{"formula": "h-boron nitride", "case": "indium replacing boron", "xc": "DFT-HSE06", "remark": "the host's gap may be too narrow", "transition level above valence band (+1/0) [eV]": 0.56, "transition level below conduction band (+1/0) [eV]": 4.95, "transition level above valence band (0/-2) [eV]": 4.08, "transition level below conduction band (0/-2) [eV]": 1.44}